{"compound": "HfTaPt4", "space_group": "Cmmm", "method": "DFT (r2SCAN)", "average DOS within approximately ±0.4 eV of the Fermi level [states/eV per atom]": 0.346, "maximum phonon frequency at Γ (simulation cell) [cm-1]": 175.2}
{"compound": "GeHfO₄", "space_group": "C222₁", "method": "TASK", "CBM effective mass [m_e]": 0.85}
{"compound": "Hf2ZrS4Se2", "space_group": "P3m1", "method": "HISS", "calculated bandgap [eV]": 1.61}
{"compound": "VFeF₆", "space_group": "R-3", "system": "-1% biaxial strain in the (0001) plane", "method": "MS-PBEl", "average DOS within approximately ±0.2 eV of the Fermi level [states/eV per atom]": 0.650, "spin polarization near the Fermi level [%]": -100, "maximum atom-resolved spin moment [μ_B]": 4.076}
{"compound": "In₄SiGeS₂Te₄", "space_group": "Amm2", "method": "DFT (PBEsol)", "average DOS within approximately ±0.4 eV of the Fermi level [states/eV per atom]": 0.397}
{"compound": "NbCuIn₂", "space_group": "P4/mmm", "method": "DFT (PBEsol)", "atomic volume [Å³ per atom]": 17.6}
{"compound": "ZrTiSe₂Te₂", "space_group": "P3m1", "system": "+1% uniaxial strain along [11-20]", "method": "OFR2", "average DOS within approximately ±0.2 eV of the Fermi level [states/eV per atom]": 0.305}
{"compound": "TiTeSe2S2", "space_group": "P-1", "system": "on the lattice of HfTeSe2S2", "method": "r²SCAN+D3(BJ)", "lowest zone-center optical phonon frequency (negative if imaginary) [cm-1]": -84.23}
{"compound": "Cd₃Zn₄Se₇", "space_group": "R3m", "system": "-1% biaxial strain in the (0001) plane", "method": "hybrid DFT (HSE06)", "cell length a [angstrom]": 4.114, "cell length c [angstrom]": 72.36, "theoretical density [g/cm³]": 5.409, "average nearest-neighbor distance ⟨dNN⟩ [angstrom]": 2.509, "minimum distance from Cd to its nearest neighbors [angstrom]": 2.603, "longest Cd–X distance (X = first-shell neighbor) [angstrom]": 2.645}
{"compound": "ZnMnSn", "space_group": "P4/nmm", "system": "on the lattice of MgMnSn", "method": "DFT (PBEsol)", "lowest zone-center optical phonon frequency (negative if imaginary) [cm-1]": 74.97}
{"compound": "Ti₇Cr", "space_group": "Cmmm", "method": "DFT (r2SCAN)", "atomic volume [Å³ per atom]": 16.5}
{"compound": "InScSeTe₂", "space_group": "R-3m", "method": "r²SCAN+rVV10+SOC", "remark": "doubtful: it includes the strain energy of another functional's geometry", "E_f [eV per atom]": -0.97}